Compound; Space group; System; Method; Result
tetragonal Al2AgNiRu; I4mm; +2.25% biaxial strain in the (001) plane; r2SCAN+rVV10; volume 13.8 A^3/atom
rhombohedral Sc2Mg3O6; R3m; -; r2SCAN meta-GGA; "lowest q = 0 optical phonon frequency ν_opt (minus sign if imaginary) 83.16 cm-1; ε∞ (isotropic average) 3.408; isotropically averaged refractive index n(λ → ∞) 1.846; birefringence Δn (ne − no) -0.062"